HSE06 predicts that an N vacancy near the interface of SiO2 on the polar faces of GaN (3.2 Å inside GaN from its N-polar (000-1) interface with SiO2 (interface 2), bonded to 4 Ga) (remark: one site in one model; a metastable level; not converged with the cell's size; this method missed its lab check) has a transition level above valence band of amorphous SiO2 (+2/+1) of 1.86 eV and a transition level below conduction band of amorphous SiO2 (+2/+1) of 5.61 eV. HSE06 gives interstitial C near the interface of nitrided SiO2 on the polar faces of 4H-SiC (5.4 Å into the 4H-SiC from interface 2, the C face, (000-1), of 4H-SiC against nitrided SiO2, bonded to 1 C + 2 Si at charge +2, bonded to 4 Si at charge -2) (remark: one site in one model; this method missed its lab check) a transition level above valence band of amorphous SiO2 (+1/0) of 3.82 eV, a transition level below conduction band of amorphous SiO2 (+1/0) of 3.65 eV, a transition level above valence band of 4H-SiC (0/-1) of 2.70 eV, a transition level below conduction band of 4H-SiC (0/-1) of 0.43 eV, a transition level above valence band of amorphous SiO2 (0/-1) of 5.04 eV and a transition level below conduction band of amorphous SiO2 (0/-1) of 2.44 eV. HSE06 gives O_i near the SiO2/Si(001) interface in model 3 (site in a-SiO2 at 2.4 Å from interface no. 1, coordinated by 2 Si in the 0 state and by 2 Si in the -2 state) (remark: one site in one model; the defect moves or rebonds away from this site; its depth differs with its charge; this method missed its lab check) a transition level above valence band of amorphous SiO2 (-1/-2) of 4.83 eV and a transition level below conduction band of amorphous SiO2 (-1/-2) of 2.65 eV. HSE06 gives V_Ge near the SiO2/Si0.5Ge0.5(001) interface with Si0.5Ge0.5 coherently strained to Si (z = 3.7 Å into Si0.5Ge0.5, with z = 0 at interface 1, site surrounded by 1 Ge and 3 Si nearest neighbours) (remark: one site in one model; this method missed its lab check) a transition level above valence band of amorphous SiO2 (-1/-2) of 4.70 eV and a transition level below conduction band of amorphous SiO2 (-1/-2) of 2.77 eV.